Calculated properties

Ir(111) slab with a p(2×2) array of O adatoms in threefold fcc positions (¼ monolayer), surface Ir atom (bonded to H and 9 Ir; 1.2 Å below the adsorbate-free surface's top heavy atom; one of 2 alike) beside reacted GeH4 (split into GeH2 (on Ir) and 2 × H (on Ir)), adsorption density 0.98 nm⁻² by RPBE ΔSCF on r²SCAN+rVV10 geometries (remark: its lab check passed, but had no case like this; other products may be lower) → core-level Ir 4f7/2 binding energy (from the Fermi level, calibrated to one measured line) 60.42 eV, core-level Ir 4f7/2 binding-energy shift (relative to the substrate's own line) -0.39 eV